Computed values

crystal; symmetry; method; bulk modulus [GPa]
tetragonal MoV₅Si₂; P-4m2, tetragonal; r2SCAN; 218
cubic InAuCuSc; F-43m, cubic; r2SCAN; 114
tetragonal FeMnSi₂; P4/mmm, tetragonal; r2SCAN; 241
rhombohedral Mo₂BaK₂O₈; R-3m, rhombohedral; r2SCAN; 40
LuAu4; I4/m; r2SCAN; 135
tetragonal AuPtPdHf; I-4m2, tetragonal; r2SCAN; 205
orthorhombic AlCoY; Pnma, orthorhombic; r2SCAN; 82
orthorhombic AgFeSe₂O₆; Pna2₁, orthorhombic; r2SCAN+U; 55
tetragonal Bi₃Sr₅Ba₂P₂; I4/mmm, tetragonal; r2SCAN+rVV10; 31
tetragonal SnRhBaGe₂; I4mm, tetragonal; r2SCAN; 80
ZnZr6N3; P21/m; r2SCAN; 149
tetragonal GaPd₅Mg₄; P4/mmm, tetragonal; r2SCAN; 112
monoclinic Cu₂Ba₃Sb₄; C2/m, monoclinic; r2SCAN+rVV10; 41
hexagonal Sn₂Zn₃CuPt; P6₃/mmc, hexagonal; r2SCAN; 101
monoclinic Mg₄GeS₆; Cc, monoclinic; r2SCAN; 39
monoclinic C₃H₂AgN₃O₃; P2₁/c, monoclinic; r2SCAN+rVV10; 35